{"compound": "YbIn₃(111) surface", "space_group": "No. 221", "system": "5.3 Å thick film", "method": "GGA-PBEsol", "remark": "doubtful", "E_vac − E_F [eV]": 3.63}
{"compound": "LiCN", "space_group": "No. 62", "method": "v2-sregTM", "m_e* [m_0]": 1.29}
{"compound": "ordered In₀.₂Al₀.₈P(100) surface", "space_group": "No. 82", "system": "8.8 Å thick film", "method": "r²SCAN+D3(BJ)-ATM", "surface formation energy [J/m²]": 1.79}
{"compound": "SrCa3Ge2", "space_group": "Pmc21", "method": "PET-OMat-S+D3(BJ) (machine-learned potential)", "bulk modulus B_0 [GPa]": 36}
{"compound": "B1 PbTe", "measured": "band gap = 0.29 eV (bulk)", "method": "TASK", "calculated widest gap in the density of states around E_F [eV]": 1.696, "calculated E_gap (HOMO-LUMO) [eV]": 1.696}
{"compound": "Pt₅SiBi", "space_group": "No. 123", "method": "HSE12s", "remark": "doubtful: the average over energy may be far from the value at the Fermi level itself, and can even change the other way", "mean density of states in a window of roughly ±0.4 eV centred on E_F [states/eV per atom]": 0.363}
{"compound": "ordered Ta₂W₀.₅Mo₂.₅(110) surface", "space_group": "No. 123", "system": "6.8 Å thick film", "method": "EAM (force field)", "surface formation energy [J/m²]": 2.20}
{"compound": "TiMo₂NbS₈", "space_group": "No. 44", "method": "r²SCAN+D3(BJ)", "mean density of states in a window of roughly ±0.4 eV centred on E_F [states/eV per atom]": 0.192, "spin polarisation near the Fermi level [%]": 29.87, "max. atomic spin moment m_s [μB]": 0.409}
{"compound": "NaO₃(010) surface", "space_group": "No. 44", "system": "8.1 Å thick film", "method": "r²SCAN", "E_vac − E_F [eV]": 5.54}
{"compound": "Sc8TaSbS4", "space_group": "Amm2", "method": "r²SCAN", "ρ_calc [g/cm^3]": 4.528, "mean nearest-neighbour distance [Å]": 2.607, "a [Å]": 12.87, "b-axis lattice constant [Å]": 3.663, "cell length c [Å]": 12.30, "average distance from Sb to its 6 nearest neighbors [Å]": 2.922}
{"compound": "Rb2NaMnF6", "system": "(100) film, about 12 Å thick, with Cl for the outermost F", "method": "HSE12", "max. atomic spin moment m_s [μB]": 3.648}
{"compound": "BeZn₂STe₂", "space_group": "No. 186", "method": "SOGGA", "Θ_D (elastic) [K]": 279.6}
{"compound": "Cu₂ZnGeS₂Te₂", "space_group": "No. 42", "system": "neutral Zn on the Te site (Zn_Te), 32-atom simulation cell", "method": "r²SCAN+SOC", "mean density of states in a window of roughly ±0.4 eV centred on E_F [states/eV per atom]": 0.141}
{"compound": "WMo₆", "space_group": "No. 139", "system": "Nb dopant on a Mo site (Nb_Mo) (site 3 of 3), dopant: Nb, 16.7%", "method": "GGA-PBEsol", "mean density of states in a window of roughly ±0.4 eV centred on E_F [states/eV per atom]": 0.541}
{"compound": "Ti3RhCo4Ir4", "space_group": "P2/m", "method": "r²SCAN+rVV10", "mean density of states in a window of roughly ±0.4 eV centred on E_F [states/eV per atom]": 0.719, "spin polarisation near the Fermi level [%]": -33.79, "max. atomic spin moment m_s [μB]": 1.801, "alloy formation enthalpy from the P2/m parent compounds Ti₃RhCo₈ and Ti₃RhIr₈ [meV per atom]": 0.940}
{"compound": "ZrTi₆Sn₄", "space_group": "No. 166", "method": "r²SCAN", "volume [Å^3/atom]": 19.3}
{"compound": "LuY2Fe3Co6", "space_group": "R-3m", "method": "GGA-PBEsol", "E_form [eV per atom]": -0.17}
{"compound": "Hf2Ni2Zn3", "space_group": "C2/m", "system": "(001) surface, 11.6 Å film", "method": "vdW-DF-C09", "mean density of states in a window of roughly ±0.2 eV centred on E_F [states/eV per atom]": 0.600}
{"compound": "Ge₃Se₄(110) surface", "space_group": "No. 12", "system": "14.3 Å thick film", "method": "GGA-PBEsol", "surface formation energy [J/m²]": 0.27}
{"compound": "Rb₂MgI₄", "space_group": "No. 139", "method": "GW (G0W0@HSE06)", "calculated band gap E_g [eV]": 5.01}
{"compound": "Pd₂₃SiIn₈", "space_group": "No. 119", "method": "r²SCAN", "a [Å]": 8.176, "cell length c [Å]": 15.34}
{"compound": "BaRuP(101) surface", "space_group": "No. 129", "system": "3.7 Å thick film", "method": "r²SCAN", "E_vac − E_F [eV]": 3.53}
{"compound": "Ta₈Nb₂C₇S", "space_group": "No. 9", "system": "well-separated dopants", "method": "HSE", "remark": "doubtful: it includes the strain energy of another functional's geometry", "defect pairing energy (negative when pairing is favourable) [eV]": -0.378}
{"compound": "CoNi", "space_group": "No. 187", "method": "GGA-PBEsol", "a [Å]": 2.448, "cell length c [Å]": 3.992, "ρ_calc [g/cm^3]": 9.427, "mean nearest-neighbour distance [Å]": 2.446, "average distance from Ni to its 12 nearest neighbors [Å]": 2.447}
{"compound": "Sc₂Fe₃Ir", "space_group": "No. 166", "system": "neutral Ir on the Fe site (Ir_Fe), 24-atom host supercell, chemical potentials taken from the elemental phases", "method": "DFT-LDA", "remark": "doubtful: it includes the strain energy of another functional's geometry", "formation enthalpy [eV]": -1.09}
{"compound": "ordered In₀.₅Al₀.₅Se(001) surface", "space_group": "No. 15", "system": "9.8 Å thick film", "method": "BLYP", "electron affinity (EA) [eV]": 3.16}
{"compound": "Y₃Au₂Ga(110) surface", "space_group": "No. 123", "system": "7.5 Å thick film", "method": "r²SCAN", "calculated band gap E_g [eV]": 0.00}
{"compound": "Ga5AlAs4Sb2", "space_group": "Pmm2", "system": "P substituting for Sb (next to 2 Al and 2 Ga), 12.5% P", "method": "DD-RSH-CAM", "remark": "doubtful: the k-mesh, or the interpolation on it, may be too coarse", "calculated widest gap in the density of states around E_F [eV]": 1.031, "calculated E_gap (HOMO-LUMO) [eV]": 1.031}
{"compound": "AgSnBi", "space_group": "No. 166", "method": "SG4", "remark": "doubtful: it includes the strain energy of another functional's geometry", "E_form [eV per atom]": 0.06}
{"compound": "MnRhCoGe", "space_group": "No. 216", "system": "Pd dopant on a Rh site (Pd_Rh), 1 out of 8", "method": "GGA-PBEsol", "a [Å]": 5.858, "average distance from the impurity site to the 8 nearest atoms [Å]": 2.560, "per-atom volume change ΔV/V_0 [%]": 0.570}
{"compound": "Hf₅SSe₈Te", "space_group": "No. 8", "system": "2D sheet, layer count 2", "method": "HSE06+D3", "calculated band gap E_g [eV]": 1.10}
{"compound": "LaCoNiP2", "space_group": "I-4m2", "system": "(100) surface, 3.8 Å film", "method": "BEEF-vdW", "mean density of states in a window of roughly ±0.2 eV centred on E_F [states/eV per atom]": 0.431, "max. atomic spin moment m_s [μB]": 0.000}